First-principles data

With PBEsol, we obtain for B20 CoSi (space group P213) a volume per atom of 10.6 Å3/atom.